Simulation summary

interstitial H near the interface of amorphous Al2O3 on SnO(001), 0.4 Å inside a-Al₂O₃ from interface 1, coordinated by 1 O (q = +1) or 1 Sn (q = -1); HSE06+D3(BJ) (remark: one site in one model; shallow levels aren't counted); stable charge across the gap of SnO 1 e